Calculated properties

With DFT-r2SCAN, we obtain for thin Ru layer, melted and quenched, on top of an fcc-Cu(111) surface (surface cell of 89 Å², layer of 30 atoms/nm², ensemble average over 2 samples) (remark: a learned potential made the layer) a mean Cu-Ru bond length between added atoms and substrate of 2.80 Å.